| Formula | Space group | Case | Theory | IP [eV] |
|---|---|---|---|---|
| TaInO3 (100) surface | C2/m | film thickness 9.5 Å | DFT-PBEsol | 5.30 |